cobalt (Co) in P6_3/mmc, [-12-10] step on the (10-10) surface, (20-21) vicinal slab, no reconstruction, step height 1 layer, terrace width 7.9 Å, short first interlayer spacing on the terrace, lowest-energy step-edge termination (PBEsol), minimum coordination number 8 at Co
functional: LDA on rescaled PBEsol geometries
remark: the same calculation in r2SCAN+rVV10 missed its lab check
step formation energy E_step per unit cell along the step: 337 meV
E_step per unit length: 138.7 meV/Å